Simulation summary

When the removal of one surface atom as SiBr(g) on H-terminated Si(110) (one H per top Si atom) with 7.2 H per nm² replaced by Br (1.25 nm^2 surface supercell) is calculated with rev-vdW-DF2//r2SCAN+rVV10 (remark: not checked against measurements; a rebuilt layer, which a real surface needn't reach; an upper bound), the ΔE_rem (minimum over sites found, any ligands supplied by the surface) is 5.22 eV.
When the removal of one surface atom as AlF2(g) on Al(110) + 4.4 F/nm² (adsorbed on the bare surface) (0.90 nm^2 surface supercell) is calculated with r2SCAN+rVV10 (remark: not checked against measurements; a rebuilt layer, which a real surface needn't reach; an upper bound), the ΔE_rem (minimum over sites found, any ligands supplied by the surface) is 3.72 eV.
We ran rev-vdW-DF2//r2SCAN+rVV10 on the removal of one surface atom as CuI2(g) on Cu(111) + 9.1 I/nm² (adsorbed on the bare surface) (0.66 nm^2 surface supercell) (remark: not checked against measurements; a rebuilt layer, which a real surface needn't reach; an upper bound) and found that its ΔE_rem (minimum over sites found, any ligands supplied by the surface) is 0.92 eV.
When the removal of one surface atom as AlCl3(g) on initially bare amorphous Al2O3 surface after substitution of 2 Cl for each of 7.2 O atoms per nm² (1.11 nm^2 surface supercell) is calculated with HSE06//r2SCAN+rVV10 (remark: not checked against measurements; a rebuilt layer, which a real surface needn't reach; an upper bound; one patch of a glass that a learned potential made), the ΔE_rem (minimum over sites found, any ligands supplied by the surface) is 0.61 eV.
We ran RPBE//r2SCAN+rVV10 on the removal of one surface atom as GeF4(g) on initially bare Si0.5Ge0.5(100), with buckled dimers (p(2×2)), after adsorbing 3.3 HF per nm² (1.23 nm² cell) (remark: not checked against measurements; an upper bound; one random arrangement of the alloy) and found that its ΔE_rem (minimum over sites found, any ligands supplied by the surface) is 8.04 eV.